Simulation summary

monoclinic NaK$_{5}$Cl$_{6}$ (C2/m) was studied in r²SCAN+rVV10, where its electrons per atom (filled shells, K 3p) equals 6.0, its band centre from the valence band top (filled shells, K 3p) equals -10.81 eV, its electrons per atom (filled shells, Cl 3p) equals 5.8 and its band centre from the valence band top (filled shells, Cl 3p) equals -0.50 eV.